Computed values

Pr17Dy6LuO36 in P1 by GW (G₀W₀@r2SCAN) (remark: 4f levels left out) → calculated band gap 5.76 eV
La4O9Zn3 in P21/c by hybrid DFT (HSE06) → calculated band gap 4.32 eV
Ba15O32Sn8Sr in Cm by r2SCANh → calculated band gap 4.38 eV
BeO3Zn2 in Imm2 by r2SCAN+rVV10 → calculated band gap 2.29 eV